hydroxylated ZrO₂(1̄11) in the monoclinic phase, with 4.5 bridging OH/nm², reaction [C4H10O3P]H* + HfCl4 → [C4H10O3P]HfCl3* + HCl at a full inhibitor layer of butylphosphonic acid (bound by BuPO3H2 + OH* → PC4H10O3* + H2O; 4.5 per nm²), 1.33 nm² cell, gas at 10 Pa by transition-state theory on optB88-vdW//r2SCAN+rVV10 (remark: not checked against measurements; a chelated product may be lower; an unconfirmed saddle; the reference layer relaxed to a lower form; with estimated vibrations) => log₁₀ of the net reaction rate per surface site (s⁻¹) at 150 °C, side reactions ignored -3.5, log₁₀ of the net reaction rate per surface site (s⁻¹) at 250 °C, side reactions ignored -1.1, log₁₀ of the net reaction rate per surface site (s⁻¹) at 350 °C, side reactions ignored -0.9
amorphous Ta2O5 with 4.7 OH per nm², reaction O-[C4H12NSi]* + HfCl4 → O-HfCl3* + [C4H12NSi]Cl at a full inhibitor layer of bis(dimethylamino)dimethylsilane (bound by SiMe2(NMe2)2 + H* → SiC4H12N* + C2H7N; 3.1 per nm²), 1.27 nm² cell, gas at 10 Pa by transition-state theory on ωB97M-V//r2SCAN+rVV10 (remark: not checked against measurements; one patch of a glass that a learned potential made; the slab has a lower form; with estimated vibrations) => log₁₀ of the net reaction rate per surface site (s⁻¹) at 150 °C, side reactions ignored -12.4, log₁₀ of the net reaction rate per surface site (s⁻¹) at 250 °C, side reactions ignored -10.4, log₁₀ of the net reaction rate per surface site (s⁻¹) at 350 °C, side reactions ignored -9.0
amorphous WO3 with 4.1 OH per nm² (a model of tungsten's native oxide), reaction Ru(tmm)(CO)3 → C7H5O3Ru* + H* (by C-H scission; Ru(tmm)(CO)3 = tricarbonyl(trimethylenemethane)ruthenium), 1.46 nm² cell, gas at 10 Pa by transition-state theory on ωB97M-V//r2SCAN+rVV10 (remark: r2SCAN+rVV10 missed its lab check on sticking probabilities; one patch of a glass that a learned potential made; the product can fall back, so it assumes a further step that takes 1 s; with estimated vibrations) => log₁₀ of the net reaction rate per surface site (s⁻¹) at 150 °C, side reactions ignored -23.4, log₁₀ of the net reaction rate per surface site (s⁻¹) at 250 °C, side reactions ignored -21.6, log₁₀ of the net reaction rate per surface site (s⁻¹) at 350 °C, side reactions ignored -20.4, log₁₀ of the net reaction rate per surface site (s⁻¹) at 450 °C, side reactions ignored -19.4
bare Cu(111), reaction [C8H17S]* + Hf(NMe2)4 → NMe2* + [C8H17S]Hf(NMe2)3 (Hf(NMe2)4 = tetrakis(dimethylamido)hafnium) at a full inhibitor layer of 1-octanethiol (bound by OctSH → C8H17S* + ½ H2; 6.1 per nm²), 1.48 nm² cell, gas at 10 Pa by transition-state theory on optB88-vdW//r2SCAN+rVV10 (remark: not checked against measurements; a surface atom is drawn up, over an unknown barrier; an inhibitor lifts off the surface, over an unknown barrier; from a constrained structure, not a true saddle; the final products' energy is unknown; with estimated vibrations) => log₁₀ of the net reaction rate per surface site (s⁻¹) at 150 °C, side reactions ignored -43.7, log₁₀ of the net reaction rate per surface site (s⁻¹) at 250 °C, side reactions ignored -36.4, log₁₀ of the net reaction rate per surface site (s⁻¹) at 350 °C, side reactions ignored -31.4
Co(0001) (clean surface), reaction [C6H5N]H* + Hf(NMe2)4 → [C6H5N]Hf(NMe2)3* + HNMe2 (Hf(NMe2)4 = tetrakis(dimethylamido)hafnium) at a full inhibitor layer of aniline (bound by aniline → C6H6N* + ½ H2; 2.0 per nm²), 1.47 nm² cell, gas at 10 Pa by transition-state theory on rev-vdW-DF2//r2SCAN+rVV10 (remark: not checked against measurements; an unconfirmed saddle; the separated products may be too high; with estimated vibrations) => log₁₀ of the net reaction rate per surface site (s⁻¹) at 150 °C, side reactions ignored -5.2, log₁₀ of the net reaction rate per surface site (s⁻¹) at 250 °C, side reactions ignored -5.3, log₁₀ of the net reaction rate per surface site (s⁻¹) at 350 °C, side reactions ignored -5.2
Ru(0001) (clean surface), reaction [C2H3O2]* + Ru(dmbd)(CO)3 → [C2H3O2]Ru(dmbd)(CO)2* + CO (Ru(dmbd)(CO)3 = tricarbonyl(2,3-dimethylbutadiene)ruthenium) at a full inhibitor layer of acetic acid (bound by AcOH → C2H3O2* + ½ H2; 7.6 per nm²), less one molecule per cell,, 1.57 nm² cell, gas at 10 Pa by transition-state theory on rev-vdW-DF2//r2SCAN+rVV10 (remark: not checked against measurements; from a constrained structure, not a true saddle; the true top may be higher; with estimated vibrations) => log₁₀ of the net reaction rate per surface site (s⁻¹) at 150 °C, side reactions ignored -30.1, log₁₀ of the net reaction rate per surface site (s⁻¹) at 250 °C, side reactions ignored -24.9, log₁₀ of the net reaction rate per surface site (s⁻¹) at 350 °C, side reactions ignored -21.3
amorphous HfO₂ surface with an OH density of 6.7 nm⁻², reaction O-H* + Hf(NMe2)4 → O-Hf(NMe2)3* + HNMe2 (Hf(NMe2)4 = tetrakis(dimethylamido)hafnium) at a full inhibitor layer of benzenethiol (bound by PhSH + OH* → C6H5S* + H2O; 4.2 per nm²), less one molecule per cell,, 1.19 nm² cell, gas at 10 Pa by transition-state theory on ωB97M-V//r2SCAN+rVV10 (remark: not checked against measurements; a surface atom is drawn up, over an unknown barrier; from a constrained structure, not a true saddle; one patch of a glass that a learned potential made; the separated products may be too high; with estimated vibrations) => log₁₀ of the net reaction rate per surface site (s⁻¹) at 150 °C, side reactions ignored -13.1, log₁₀ of the net reaction rate per surface site (s⁻¹) at 250 °C, side reactions ignored -11.6, log₁₀ of the net reaction rate per surface site (s⁻¹) at 350 °C, side reactions ignored -10.6
amorphous SiO₂ surface with an OH density of 4.1 nm⁻², reaction O-[C2H6ClSi]* + Hf(NMe2)4 → O-Hf(NMe2)3* + [C2H6ClSi]NMe2 (Hf(NMe2)4 = tetrakis(dimethylamido)hafnium) at a full inhibitor layer of dichlorodimethylsilane (bound by SiMe2Cl2 + H* → SiC2H6Cl* + HCl; 2.8 per nm²), less one molecule per cell,, 1.45 nm² cell, gas at 10 Pa by transition-state theory on rev-vdW-DF2//r2SCAN+rVV10 (remark: not checked against measurements; from a constrained structure, not a true saddle; one patch of a glass that a learned potential made; the slab has a lower form; the true top may be higher; with estimated vibrations) => log₁₀ of the net reaction rate per surface site (s⁻¹) at 150 °C, side reactions ignored -9.3, log₁₀ of the net reaction rate per surface site (s⁻¹) at 250 °C, side reactions ignored -8.6, log₁₀ of the net reaction rate per surface site (s⁻¹) at 350 °C, side reactions ignored -8.1
W(110) (clean surface), reaction HfCl4 → HfCl3* + Cl* at a full inhibitor layer of (dimethylamino)trimethylsilane (bound by SiMe3(NMe2) → SiC5H14N* + ½ H2; 2.0 per nm²), 1.48 nm² cell, gas at 10 Pa by transition-state theory on optB88-vdW//r2SCAN+rVV10 (remark: not checked against measurements; from a constrained structure, not a true saddle; the inhibitors move aside, over an unknown barrier; the product can fall back, so it assumes a further step that takes 1 s; the rate leaves out the wait in a deeper state, so may be far too fast; the top may be a constrained point on the way into the layer; with estimated vibrations) => log₁₀ of the net reaction rate per surface site (s⁻¹) at 150 °C, side reactions ignored -1.5, log₁₀ of the net reaction rate per surface site (s⁻¹) at 250 °C, side reactions ignored -1.8, log₁₀ of the net reaction rate per surface site (s⁻¹) at 350 °C, side reactions ignored -3.6
amorphous Si3N4 with 4.3 NH2 and 4.3 NH per nm², reaction [C5HF6O2]* + HfCp(NMe2)3 → NMe2* + [C5HF6O2]Hf(C5H5)(NMe2)2 (HfCp(NMe2)3 = (cyclopentadienyl)tris(dimethylamido)hafnium) at a full inhibitor layer of hexafluoroacetylacetone (enol) (bound by Hhfac + NH2* → C5HO2F6* + NH3; 1.7 per nm²), less one molecule per cell,, 1.16 nm² cell, gas at 10 Pa by transition-state theory on optB88-vdW//r2SCAN+rVV10 (remark: not checked against measurements; a higher saddle may lie on the way; from a constrained structure, not a true saddle; its edge-sharing tetrahedra may be unusually reactive; one patch of a glass that a learned potential made; other bonds change too; the slab has a lower form; with estimated vibrations) => log₁₀ of the net reaction rate per surface site (s⁻¹) at 150 °C, side reactions ignored -18.3, log₁₀ of the net reaction rate per surface site (s⁻¹) at 250 °C, side reactions ignored -15.2, log₁₀ of the net reaction rate per surface site (s⁻¹) at 350 °C, side reactions ignored -13.4
Mo(110) (clean surface), reaction Mo(NtBu)2(NMe2)2 → Mo(NtBu)(NMe2)2* + NtBu* (Mo(NtBu)2(NMe2)2 = bis(tert-butylimido)bis(dimethylamido)molybdenum) at a full inhibitor layer of pyridine (bound by pyridine → C5H4N* + ½ H2; 4.6 per nm²), less one molecule per cell,, 1.54 nm² cell, gas at 10 Pa by transition-state theory on r2SCAN+rVV10 (remark: not checked against measurements; from a constrained structure, not a true saddle; its electronic state is in doubt; the final products' energy is unknown; the inhibitors move aside, over an unknown barrier; with estimated vibrations) => log₁₀ of the net reaction rate per surface site (s⁻¹) at 150 °C, side reactions ignored -52.5, log₁₀ of the net reaction rate per surface site (s⁻¹) at 250 °C, side reactions ignored -43.7, log₁₀ of the net reaction rate per surface site (s⁻¹) at 350 °C, side reactions ignored -37.7
amorphous Al2O3 with 7.2 OH per nm², reaction O-H* + Mo(PhEt)2 → O-Mo(PhEt)(PhEt·H)* (Mo(PhEt)2 = bis(ethylbenzene)molybdenum) at a full inhibitor layer of acetic acid (bound by AcOH + OH* → C2H3O2* + H2O; 5.4 per nm²), 1.11 nm² cell, gas at 10 Pa by transition-state theory on r2SCAN+rVV10 (remark: not checked against measurements; a spectator ligand has slipped on or left its metal; an unconfirmed saddle; one patch of a glass that a learned potential made; the product can fall back, so it assumes a further step that takes 1 s; the reference layer relaxed to a lower form; the slab has a lower form; with estimated vibrations) => log₁₀ of the net reaction rate per surface site (s⁻¹) at 150 °C, side reactions ignored -50.1, log₁₀ of the net reaction rate per surface site (s⁻¹) at 250 °C, side reactions ignored -41.4, log₁₀ of the net reaction rate per surface site (s⁻¹) at 350 °C, side reactions ignored -37.1
amorphous TiO₂ surface with an OH density of 4.1 nm⁻², reaction O-H* + Ru(EtCp)2 → O-Ru(EtCp)* + EtCpH (Ru(EtCp)2 = bis(ethylcyclopentadienyl)ruthenium) at a full inhibitor layer of butanethiol (bound by BuSH + OH* → C4H9S* + H2O; 2.7 per nm²), 1.46 nm² cell, gas at 10 Pa by transition-state theory on HSE06-D3(BJ)//r2SCAN+rVV10 (remark: not checked against measurements; an unconfirmed saddle; one patch of a glass that a learned potential made; the separated products may be too high; with estimated vibrations) => log₁₀ of the net reaction rate per surface site (s⁻¹) at 150 °C, side reactions ignored -23.3, log₁₀ of the net reaction rate per surface site (s⁻¹) at 250 °C, side reactions ignored -19.2, log₁₀ of the net reaction rate per surface site (s⁻¹) at 350 °C, side reactions ignored -16.3
clean TiN (100) facet, reaction RuCp2 → C10H9Ru* + H* (by C-H scission, on the surface's metal atoms; RuCp2 = bis(cyclopentadienyl)ruthenium) at a full inhibitor layer of ethanol (bound by EtOH → C2H5O* + ½ H2; 6.7 per nm²), 1.78 nm² cell, gas at 10 Pa by transition-state theory on optB88-vdW//r2SCAN+rVV10 (remark: not checked against measurements; from a constrained structure, not a true saddle; the final products' energy is unknown; with estimated vibrations) => log₁₀ of the net reaction rate per surface site (s⁻¹) at 150 °C, side reactions ignored -32.0, log₁₀ of the net reaction rate per surface site (s⁻¹) at 250 °C, side reactions ignored -25.8, log₁₀ of the net reaction rate per surface site (s⁻¹) at 350 °C, side reactions ignored -21.6
bare Pt(111), reaction MoCl5 → MoCl4* + Cl* at a full inhibitor layer of bis(dimethylamino)dimethylsilane (bound by SiMe2(NMe2)2 → SiC6H17N2* + ½ H2; 1.2 per nm²), less one molecule per cell,, 1.67 nm² cell, gas at 10 Pa by transition-state theory on optB88-vdW//r2SCAN+rVV10 (remark: not checked against measurements; its electronic state is in doubt; the product can fall back, so it assumes a further step that takes 1 s; with estimated vibrations) => log₁₀ of the net reaction rate per surface site (s⁻¹) at 250 °C, side reactions ignored -0.2, log₁₀ of the net reaction rate per surface site (s⁻¹) at 400 °C, side reactions ignored 0.0, log₁₀ of the net reaction rate per surface site (s⁻¹) at 550 °C, side reactions ignored 0.1
Cu₂O(100) surface bearing 5.6 bridging OH groups per nm², representing the native oxide of copper, reaction O-H* + MoCl5 → O-MoCl4* + HCl at a full inhibitor layer of acetylacetone (enol) (bound by Hacac + OH* → C5H7O2* + H2O; 2.8 per nm²), less one molecule per cell,, 1.43 nm² cell, gas at 10 Pa by transition-state theory on optB88-vdW//r2SCAN+rVV10 (remark: not checked against measurements; an unconfirmed saddle; with estimated vibrations) => log₁₀ of the net reaction rate per surface site (s⁻¹) at 250 °C, side reactions ignored 3.9, log₁₀ of the net reaction rate per surface site (s⁻¹) at 400 °C, side reactions ignored 4.1, log₁₀ of the net reaction rate per surface site (s⁻¹) at 550 °C, side reactions ignored 4.0